First-principles data

rev-vdW-DF2 run on the reaction H2O* → OH* + H* on Mo(321) precovered with 2.4 (Cp) per nm², 1.67 nm² cell (remark: this method missed its lab check on clean surfaces' barriers; the layer has a lower arrangement that the search missed; any barrier to entering the layer is left out) finished: energy of the activated complex relative to the reactant in the gas phase = -0.23 eV